Calculated properties

Br3Cl3CsGeSc in P1 by PBEsol (remark: without LO-TO splitting) → highest Γ-point phonon frequency 298 cm-1